First-principles data

Within DFT (r2SCAN), BaPdAu₂ in No. 166 is found to have an atomic volume of 25.6 Å³/atom.
Within DFT (r2SCAN), alpha-W₂C in No. 164 is found to have an atomic volume of 12.5 Å³/atom.
CsAgSe in No. 129 was studied in r²SCAN+SOC, where its atomic volume equals 30.9 Å³/atom.
Within DFT (r2SCAN), RbKTl₂Cl₄ in No. 10 is found to have an atomic volume of 33.5 Å³/atom.
AgF₂H in No. 194 was studied in MACE-MPA-0 (machine-learned potential), where its atomic volume equals 15.2 Å³/atom.
Rb4MgP2 in R-3m was studied in r²SCAN-L, where its atomic volume equals 40.2 Å³/atom.
Within DFT (r2SCAN), NiAgBi₄ in No. 123 is found to have an atomic volume of 26.7 Å³/atom.
Sn₂Ge₅C in No. 35 (+1.6% biaxial strain in the (100) plane) was studied in GFN1-xTB (tight binding), where its atomic volume equals 22.3 Å³/atom.
Within r²SCAN+D3(BJ), SbAsTe₃ in No. 12 is found to have an atomic volume of 31.3 Å³/atom.
InGa2P2As in I-4m2 (at 3 GPa) was studied in GFN1-xTB (tight binding), where its atomic volume equals 22.8 Å³/atom.
Ga₄TeS₃ in No. 156 (-2.25% biaxial strain in the (0001) plane) was studied in rVV10, where its atomic volume equals 23.9 Å³/atom.
Within HSE06+D3(BJ), O in No. 12 is found to have an atomic volume of 13.4 Å³/atom.